Computed values

rhombohedral La$_{2}$H$_{5}$ (R$\bar{3}$m) | r2SCAN+rVV10 | free-carrier plasma frequency along the direction where it is highest 3.06 eV | plasma frequency anisotropy (ω$_{p}$,max − ω$_{p}$,min) 0.79 eV
cubic antiperovskite Mg$_{3}$SbN, gap: HSE06, wavelength: 589, thickness: 500 | an independent-particle absorption spectrum with spin-orbit coupling (PBE, with HSE06's shift) | calculated SOC-included offset of the absorption edge above E$_{g}$ 0.17 eV | polarization anisotropy of the absorption onset with spin-orbit coupling 0.00 eV | α$_{SOC}$(589 nm) 9.47 per μm | solar cell efficiency limit η$_{max}$ at 500 nm absorber thickness including spin-orbit interaction 27.7 % | n(589 nm) with SOC 3.93 | birefringence Δn at 589 nm including spin-orbit coupling 0.000
tetragonal KH$_{4}$ClF$_{4}$ (I4$_{1}$/a) | DFT-HSE06 | calculated smallest valence-to-conduction band separation at the same k-point 7.64 eV
trigonal LiAlMo$_{2}$O$_{8}$ (P$\bar{3}$m1) | DD-r2SCANH with spin-orbit coupling | calculated energy gap 6.7 eV